{"formula": "Cu2TiTe3", "sg": "C2/m", "case": "wavelength: 850, thickness: 10", "xc": "r²SCAN+rVV10", "remark": "only rough, in a semimetal", "ratio of the second-greatest to the greatest of the three principal plasma energies": 0.40}
{"formula": "GeSb3Te6", "sg": "R3", "xc": "DFT (r2SCAN)", "ratio of the second-greatest to the greatest of the three principal plasma energies": 1, "share of sunlight that a flat surface absorbs [%]": 43, "plasmonic quality −ε1/ε2 at 1064 nm": 0.00, "reflectance at 1064 nm [%]": 52, "contrast of the reflectance between polarisations at 1064 nm [points]": 1}